At the r2SCAN+U level, monoclinic NiZr2O5 (P21/c) shows a crystal density of 5.59 g cm⁻³ and an energy relative to the most stable decomposition products of 61 meV per atom.
At the r2SCAN+U level, rhombohedral Ni5O8 (R-3m) shows a crystal density of 5.25 g cm⁻³ and an energy relative to the most stable decomposition products of 59 meV per atom.
According to r²SCAN, monoclinic La2YCuO5 (Cm) has a crystal density of 5.71 g cm⁻³, an energy relative to the most stable decomposition products of 61 meV per atom and a cohesive energy per atom of 6.50 eV per atom.
At the r²SCAN level, Ba2SrCu3O7 (Pmmm) shows a crystal density of 6.23 g cm⁻³, an energy relative to the most stable decomposition products of 56 meV per atom, a cohesive energy per atom of 4.65 eV per atom and a DOS at E_F of 0.37 per eV per atom.
According to r²SCAN, monoclinic Sr2ThSe4 (P21/c) has a crystal density of 5.63 g cm⁻³ and a cohesive energy per atom of 5.00 eV per atom.
According to r²SCAN, FeCo2RhPd2 (Amm2) has a crystal density of 10.23 g cm⁻³, an energy relative to the most stable decomposition products of 68 meV per atom, a cohesive energy per atom of 4.67 eV per atom and a DOS at E_F of 0.73 per eV per atom.
At the r²SCAN level, tetragonal IrOs2O6 (P42/mnm) shows a crystal density of 11.60 g cm⁻³, an energy relative to the most stable decomposition products of 1 meV per atom, a cohesive energy per atom of 5.53 eV per atom and a DOS at E_F of 0.48 per eV per atom.
At the r²SCAN level, cubic CaB6 (Pm-3m) shows a crystal density of 2.46 g cm⁻³, a cohesive energy per atom of 6.08 eV per atom and a DOS at E_F of 0.015 per eV per atom. In experiments on CaB6 (Pm-3m), the density is 2.45 g/cm³.
According to r2SCAN+U, Ca4TiO5 (I-4) has a crystal density of 3.66 g cm⁻³ and an energy relative to the most stable decomposition products of 62 meV per atom.
At the r2SCAN+rVV10 level, trigonal In2HfGeTe6 (P3) shows a crystal density of 6.48 g cm⁻³, an energy relative to the most stable decomposition products of 68 meV per atom and a cohesive energy per atom of 3.56 eV per atom.
According to r²SCAN, orthorhombic Ag3InGeO5 (Amm2) has a crystal density of 7.27 g cm⁻³, an energy relative to the most stable decomposition products of 34 meV per atom and a cohesive energy per atom of 3.97 eV per atom.
At the r2SCAN+rVV10 level, rhombohedral MgSbTe (R3m) shows a crystal density of 4.67 g cm⁻³, an energy relative to the most stable decomposition products of 40 meV per atom, a cohesive energy per atom of 3.02 eV per atom and a DOS at E_F of 0.01 per eV per atom.
At the r2SCAN+U level, NbV2O6 (C2/m) shows a crystal density of 4.32 g cm⁻³ and an energy relative to the most stable decomposition products of 8 meV per atom.
At the r²SCAN level, tetragonal MgNbFe2P2 (P4/nmm) shows a crystal density of 5.80 g cm⁻³, an energy relative to the most stable decomposition products of 102 meV per atom, a cohesive energy per atom of 4.62 eV per atom and a DOS at E_F of 0.53 per eV per atom.
According to r²SCAN, orthorhombic NiS2 (Pnnm) has a crystal density of 4.35 g cm⁻³, an energy relative to the most stable decomposition products of 8 meV per atom and a cohesive energy per atom of 3.94 eV per atom. In the lab, NiS2 (vaesite, Pa-3) shows a density of 4.435 g/cm³ (298 K, X-ray cell volume).
At the optB86b-vdW level, rhombohedral K3Cu3P2 (R-3m) shows a crystal density of 3.38 g cm⁻³ and an energy relative to the most stable decomposition products of -44 meV per atom.